Computed values

| compound | space group | system | functional | result |
|---|---|---|---|---|
| rhombohedral AlGaNP | R3m, No. 160 | germanium replacing aluminum (Ge_Al), 1 out of 7 | GGA-PBE | substitution energy 1.08 eV |
| AsCNb2 MAX phase | - | - | GGA-PBEsol | density of states within about 0.4 eV of the Fermi level 0.353 states/eV per atom |
| monoclinic GeSSe3Sn | Cm, No. 8 | - | PET-OMAD-S+D3(BJ) (machine-learned potential) | bulk modulus 47 GPa |
| InGa3As2Sb2 | P3m1 | (11-20) surface, 10.7 Å film | GGA-PBEsol | calculated smallest direct gap 0.667 eV |